Computed values

Compound  Symmetry  Method  Formation energy per atom [eV per atom]
AlCa3O  Pm-3m  GAM  -0.85